Calculated properties

DFT (r2SCAN) predicts that a Zn atom (bonded to 4 O; 2.66 Å from the defect) at an O vacancy holding two H (charge +2; as one H on metal and a hydroxyl; the missing O was bonded to 4 In; nearest metals In at 2.3 Å, In at 2.3 Å, In at 2.3 Å, In at 2.6 Å and Ga at 3.6 Å) in InGaZnO4 in a low-density amorphous state at 5.53 g/cm³ (remark: not checked against measurements; a learned potential made the glass; without the cell's charged background, about 0.2 eV higher per unit of positive charge; with the core hole its sign may differ) has an initial-state zinc 1s core-electron binding energy minus its mean value in the film without defects of -0.23 eV and a defect-induced initial-state shift in the Zn 1s binding energy of the same atom of 0.38 eV.